When the (10-11) surface of Pd2NiSn4 in R-3m (10.8 Å slab) is calculated with TM, the density of states N(E) averaged over approximately E_F ± 0.2 eV is 0.488 states/eV per atom. When a neutral N vacancy (V_N) (next to 6 Mo) in TiMo3C2N2 in P3m1 (calculated in a cell of 32 atoms) is calculated with HSEsol, the total spin moment per cell is 4.342 μ_B and the largest local spin magnetic moment μ_spin is 0.544 μ_B. We ran PBEsol on a neutral Nb vacancy (V_Nb) (site 3 of 3) in Nb7Ru in I4/mmm (calculated in a cell of 32 atoms) and found that its density of states N(E) averaged over approximately E_F ± 0.4 eV is 0.943 states/eV per atom. When the (110) surface of Hf3Cu in P4/mmm (6.6 Å film) is calculated with r²SCAN+rVV10, the calculated band gap is 0.00 eV. When NbRh in P2/m is calculated with GAM, the calculated band gap is 0.00 eV. In the lab, NbRh (L1_0, P4/mmm) shows a band gap of 0 eV (a metal, no gap). When the (110) surface of Sc5Co4Sn in P4/mmm (6.5 Å film) is calculated with HSE06 (remark: doubtful), the spin polarization near the Fermi level is -9.59 % and the largest local spin magnetic moment μ_spin is 1.639 μ_B. When CaAs in P-62m is calculated with HSE06, the calculated direct band gap is 1.593 eV. We ran r²SCAN+rVV10+SOC on Pb substituting for In (Pb_In) (4-fold site) in SrPt2In2 in P-1 (1 in every 12 substituted) and found that its density of states N(E) averaged over approximately E_F ± 0.4 eV is 0.453 states/eV per atom.